{"compound": "Dy₂Mn₁₂P₇", "space_group": "No. 174", "method": "r²SCAN", "largest sphere-integrated spin magnetic moment (4f moments omitted) [μB]": 3.73}
{"compound": "BaDyCo4O7", "space_group": "Cmc21", "method": "r²SCAN+U", "largest sphere-integrated spin magnetic moment (4f moments omitted) [μB]": 2.77, "relative energy of the lowest-lying non-altermagnetic spin structure (lowest altermagnet taken as zero) [meV per magnetic atom]": -11}
{"compound": "NdMn2O5", "space_group": "Pbam", "method": "r²SCAN+U", "largest sphere-integrated spin magnetic moment (4f moments omitted) [μB]": 3.28, "relative energy of the lowest-lying non-altermagnetic spin structure (lowest altermagnet taken as zero) [meV per magnetic atom]": -3.5}
{"compound": "Ba2Tb2Cu2Ti2O11", "space_group": "P4/mmm", "method": "r²SCAN+U", "largest sphere-integrated spin magnetic moment (4f moments omitted) [μB]": 0.59}
{"compound": "Co₂GaHo₆", "space_group": "No. 71", "method": "r²SCAN", "largest sphere-integrated spin magnetic moment (4f moments omitted) [μB]": 0.91}
{"compound": "B₂Co₃Sm", "space_group": "No. 191", "method": "r²SCAN", "largest sphere-integrated spin magnetic moment (4f moments omitted) [μB]": 0.66}
{"compound": "CoHoSn", "space_group": "No. 62", "method": "r²SCAN", "largest sphere-integrated spin magnetic moment (4f moments omitted) [μB]": 1.59, "mean spin splitting ⟨ΔEs⟩ of the filled bands (topmost 1 eV) [eV]": 0.044, "average spin splitting in the lowest 1 eV of unoccupied states [eV]": 0.063, "relative energy of the lowest-lying non-altermagnetic spin structure (lowest altermagnet taken as zero) [meV per magnetic atom]": 11}
{"compound": "BaDyFe₂O₅", "space_group": "No. 51", "method": "r²SCAN+U", "largest sphere-integrated spin magnetic moment (4f moments omitted) [μB]": 3.73}
{"compound": "DyMn₁₂", "space_group": "No. 119", "method": "r²SCAN", "largest sphere-integrated spin magnetic moment (4f moments omitted) [μB]": 3.78, "relative energy of the lowest-lying non-altermagnetic spin structure (lowest altermagnet taken as zero) [meV per magnetic atom]": -20}
{"compound": "NdCoGa", "space_group": "Pnma", "method": "r²SCAN", "largest sphere-integrated spin magnetic moment (4f moments omitted) [μB]": 1.54, "relative energy of the lowest-lying non-altermagnetic spin structure (lowest altermagnet taken as zero) [meV per magnetic atom]": -6.0}
{"compound": "Co₂InTb", "space_group": "No. 51", "method": "r²SCAN", "largest sphere-integrated spin magnetic moment (4f moments omitted) [μB]": 1.91, "relative energy of the lowest-lying non-altermagnetic spin structure (lowest altermagnet taken as zero) [meV per magnetic atom]": -232}
{"compound": "O₇RuSm₃", "space_group": "No. 38", "method": "r²SCAN", "largest sphere-integrated spin magnetic moment (4f moments omitted) [μB]": 1.52, "relative energy of the lowest-lying non-altermagnetic spin structure (lowest altermagnet taken as zero) [meV per magnetic atom]": -2.4}